With rev-vdW-DF2, we obtain for C₆H₆-covered Mo(110) (surface cell area 1.75 nm²) (remark: not checked against measurements; at best metastable in rev-vdW-DF2; a forced packing, past saturation) an integral adsorption energy per adsorbate at 3.4 nm⁻² (negative if bound) of -1.38 eV.
With r2SCAN+rVV10//rev-vdW-DF2, we obtain for an adlayer of CO on Ru(10-11) (0.93 nm² cell) an integral adsorption energy per adsorbate at 1.1 nm⁻² (negative if bound) of -2.37 eV, an integral adsorption energy per adsorbate at 4.3 nm⁻² (negative if bound) of -2.24 eV, an integral adsorption energy per adsorbate at 7.6 nm⁻² (negative if bound) of -2.24 eV, an integral adsorption energy per adsorbate at 9.7 nm⁻² (negative if bound) of -2.21 eV, an integral adsorption energy per adsorbate at 11.9 nm⁻² (negative if bound) of -2.06 eV and an integral adsorption energy per adsorbate at 15.1 nm⁻² (negative if bound) of -1.80 eV.
Calculations on the C₆H₆ adlayer on Mo/Si-terminated t-MoSi₂(110) (surface cell area 1.61 nm²) with RPBE//rev-vdW-DF2 (remark: not checked against measurements) yield an integral adsorption energy per adsorbate at 0.6 nm⁻² (negative if bound) of 0.31 eV, an integral adsorption energy per adsorbate at 1.2 nm⁻² (negative if bound) of 0.33 eV, an integral adsorption energy per adsorbate at 1.9 nm⁻² (negative if bound) of 0.34 eV, an integral adsorption energy per adsorbate at 2.5 nm⁻² (negative if bound) of 0.40 eV, an integral adsorption energy per adsorbate at 3.1 nm⁻² (negative if bound) of 0.40 eV and an integral adsorption energy per adsorbate at 3.7 nm⁻² (negative if bound) of 0.45 eV.
With rev-vdW-DF2, we obtain for PF₃ on Ni-terminated delta-Ni₂Si(100), cell setting b < a < c (surface cell area 1.05 nm²) (remark: not checked against measurements; at best metastable in rev-vdW-DF2; a forced packing, past saturation) an integral adsorption energy per adsorbate at 6.7 nm⁻² (negative if bound) of -0.90 eV and an integral adsorption energy per adsorbate at 7.6 nm⁻² (negative if bound) of -0.52 eV.